Computed values

La3In2Ga3O12 (No. 230) | HSE06 | calculated band gap 4.57 eV
TiPbSi (C2/c) | r²SCAN | density 7.17 g/cm³ | energy above competing phases 540 meV/atom | cohesive energy 4.05 eV/atom | states at Fermi level 0.58 per eV per atom
Y3Co2B2N3 (I4/mmm) | r²SCAN | formation energy -1.31 eV per atom
Y6CN2 (No. 12) | anisotropic Eliashberg theory in r2SCAN | superconducting temperature by anisotropic Eliashberg theory in r2SCAN 0.0 K
La4GeTe3 (No. 65) | r²SCAN | least plasma energy over polarisations 3.08 eV | ratio of the second-greatest to the greatest of the three principal plasma energies 0.98 | share of sunlight that a flat surface absorbs 64 % | transmittance of daylight through a film 10 nm thick 54 % | plasmonic quality −ε1/ε2 at 633 nm 0.00 | reflectance at 633 nm 29 %
CaZrTi2O7 (No. 2) | r2SCAN+rVV10 | formation energy -3.56 eV per atom [observed: CaZrTi2O7 (zirconolite, C2/c): formation enthalpy -3713.8 kJ/mol, or -3.4992 eV/atom (298.15 K, oxide melt solution calorimetry)]
Ba2PtGe3 (P6/mmm), spin-orbit: if heavy | the Boltzmann equation for a metal (r2SCAN, scaled by Ziman's formula, with PBEsol's spin-orbit correction) | phonon-limited resistivity at 77 K by Ziman's formula in r2SCAN, with any correction for spin-orbit coupling 17.72 μΩ cm
rock-salt MgS | GW (G0W0 from r2SCAN) | calculated band gap 4.79 eV
PdSnS (No. 198) | r²SCAN | formation energy -0.54 eV per atom
Mg4Ir7As6 (Im-3m) | r²SCAN | density 11.77 g/cm³ | energy above competing phases 4 meV/atom | cohesive energy 4.84 eV/atom | states at Fermi level 0.35 per eV per atom
La5AsTe4 (I4/mmm) | r²SCAN | calculated band gap 0.00 eV
corundum-type Mg4Ta2O9 (10-12) surface | r²SCAN | surface energy 1.27 J/m²
PaSc3Os4 (101) surface (No. 123) | r²SCAN | surface energy 2.21 J/m²
Bi5S7 (No. 12) | r2SCAN+rVV10 | plasma frequency along a 2.66 eV | plasma frequency along b 3.40 eV | plasma frequency along c 1.42 eV | highest plasma frequency of any direction 3.40 eV
TaVB4 (11-24) surface (No. 191) | r²SCAN | work function 4.45 eV
La2Hf2O7 pyrochlore | PBEsol | shear modulus 92 GPa | Young's modulus 235 GPa
Cu2MgGeSe4 (No. 82) | MPB, on r2SCAN with the gap of HSE06 | least pitch of two waveguides at 1550 nm 1230 nm
Er6C3Te2 (No. 12) | r²SCAN (remark: 4f moments left out; the magnetic order is undecided) | largest atomic moment 0.03 μB | magnetisation 0.06 T | size of the spin polarisation at Fermi level 21 %
Zr2Te3 (No. 163) | r²SCAN | shear modulus 36 GPa | Young's modulus 89 GPa
Sc4GeTe3 (P2/c), (121) surface | r²SCAN | work function 3.46 eV
CdZn4O5 (I-4m2) | r²SCAN | electronic permittivity 5.18 | lowest optical vibration at Γ 57 cm⁻¹ | highest vibration at Γ, with the longitudinal shift 545 cm⁻¹ | mean frequency of the polar vibrations 253 cm⁻¹
BaTi4O9 (No. 59), temperature: 300 | Boltzmann equation in PBEsol | mean lattice thermal conductivity at 300 K by the Boltzmann equation in PBEsol 1.91 W/(m K) | lattice thermal conductivity in its worst direction at 300 K by the Boltzmann equation in PBEsol 1.27 W/(m K) | ratio of the best direction's lattice thermal conductivity to the worst's at 300 K by the Boltzmann equation in PBEsol 2.24 | mean width of the phonons, as a share of their frequency, at 300 K by the Boltzmann equation in PBEsol 5.44 % | share of the lattice thermal conductivity that is tunnelling between modes at 300 K by the Boltzmann equation in PBEsol 38.02 % [observed: thermal conductivity 0.02 W/(cm K) (ceramic, 298 K)]
MnCoP (101) surface (No. 62) | r²SCAN | surface energy 1.75 J/m²
Cr2F5 (C2/c) | r²SCAN | density 3.71 g/cm³ | energy above competing phases 28 meV/atom | cohesive energy 4.55 eV/atom